First-principles data

## low-density a-InGaZnO4 model with ρ = 5.24 g·cm⁻³, O atom (bonded to 2 In, 1 Ga and 1 Zn; 2.84 Å from the defect) at interstitial H (charge +1; as a hydroxyl; nearest metals Zn at 2.5 Å, Zn at 2.5 Å, In at 2.8 Å, In at 2.8 Å and Ga at 2.9 Å)
HSE06 on r²SCAN geometries results
remark: such values missed their lab check; a learned potential made the glass; includes a lasting rearrangement of the glass
C_Q (e²qQ/h) of ¹⁷O: 2.17 MHz